DFT results

α-cristobalite SiO2(101) with 4.9 single silanols per nm², band of the symmetric Si-O stretch of O bonded to two Si (mixed with the Si-C stretch of CH2 bonded to C and Si; skeletal bend at Si bonded to C and three O; one mode per cell) at the reacting site after the step O-H* + Si(nPr)(OMe)3 → O-Si(nPr)(OMe)2* + MeOH, 1.6 nm² cell | r²SCAN+rVV10 (remark: such values missed their lab check in r2SCAN+rVV10; the product may have lower forms; less sure, as it couples to atoms that were held) | harmonic wavenumber 759 cm-1